MACE-MPA-0 (machine-learned potential) run on Ta6MoW4Co (Imm2) finished: volume per atom = 17 Å3/atom
r2SCAN meta-GGA run on Ba4O8SbY (Cmmm, orthorhombic) finished: volume per atom = 17 Å3/atom
BEEF-vdW run on CrMo2N4Nb (P3m1, trigonal), P3m1 ordering, 9% unlike pairs finished: volume per atom = 10 Å3/atom
MACE-MPA-0 (machine-learned potential) run on CrCu5 (Cmmm, orthorhombic) finished: volume per atom = 13 Å3/atom